First-principles data

r2SCAN+rVV10 run on K4Te8UY3 (space group R-3m) finished: hole mass (in the ab plane) = 6.4 m_e
r²SCAN run on GaNaS2 (space group I-42d) finished: hole mass (in the ab plane) = 1.2 m_e, hole mass (along c) = 0.52 m_e
r2SCAN+rVV10 run on Cd4Cl8Hg (space group C2/m) finished: hole mass (along b) = 0.61 m_e, hole mass (at 4° from the normal to the ab plane) = 28 m_e
r²SCAN run on AlGaSe6Zn3 (space group R3) finished: hole mass (in the ab plane) = 3.3 m_e, hole mass (along c) = 0.46 m_e
r2SCAN+rVV10 run on Cl2FGeRb (space group P21/m) finished: hole mass (at 15° from the normal to the bc plane) = 1.9 m_e, hole mass (along b) = 4.4 m_e, hole mass (at 15° from c) = 5.7 m_e
r2SCAN+rVV10 run on C16H15NOS (space group Cc) finished: hole mass (at 12° from [10−1]) = 6.1 m_e, hole mass (at 21° from c) = 14 m_e, hole mass (along b) = 26 m_e
r²SCAN run on CaCuSbSe3 (space group P21/m) finished: hole mass (along b) = 0.42 m_e
r²SCAN run on Sr5Ti2N6 (space group C2/c) finished: hole mass (at 23° from [101]) = 2.2 m_e, hole mass (at 8° from [10−1]) = 3.0 m_e, hole mass (along b) = 3.1 m_e
r2SCAN+rVV10 run on CrK3S3 (space group C2/m) finished: hole mass (along b) = 15 m_e, hole mass (along a) = 22 m_e
r2SCAN+rVV10 run on La2S3 (space group Pnma) finished: hole mass (along c) = 0.61 m_e, hole mass (along a) = 1.1 m_e, hole mass (along b) = 2.2 m_e
r²SCAN run on Ca4N4Si (space group P-1) finished: hole mass (at 27° from [10−1]) = 1.1 m_e, hole mass (at 9° from b) = 2.0 m_e, hole mass (at 17° from [101]) = 6.5 m_e
r2SCAN+rVV10 run on C18H12F4I2N2 (space group P-1) finished: hole mass (at 5° from a) = 1.4 m_e, hole mass (at 3° from b) = 16 m_e
r2SCAN+rVV10 run on ordered CuIn0.5Al0.5Te2 (space group I-4) finished: hole mass (in the ab plane) = 0.54 m_e, hole mass (along c) = 0.52 m_e
r²SCAN run on C8K5N8Nb (space group I-4) finished: hole mass (in the ab plane) = 4.3 m_e, hole mass (along c) = 30 m_e
r2SCAN+rVV10 run on C9H20N2O4 (space group P21) finished: hole mass (along a) = 5.7 m_e, hole mass (along b) = 9.7 m_e
r²SCAN run on CuRhGeS4 (space group Imma) finished: hole mass (along b) = 0.57 m_e, hole mass (along c) = 1.0 m_e, hole mass (along a) = 1.7 m_e